Calculated properties

We ran r2SCAN meta-GGA on RhCu6Zn in P-6m2 and found that its average volume of rhodium atoms by Bader partitioning is 15.6 Å3, its average volume of copper atoms by Bader partitioning is 11.5 Å3 and its average volume of zinc atoms by Bader partitioning is 11.7 Å3.
We ran r2SCAN meta-GGA on hexagonal LaNi2Pd3 in P6/mmm and found that its total magnetic moment per atom is 0.22 Bohr magnetons per atom.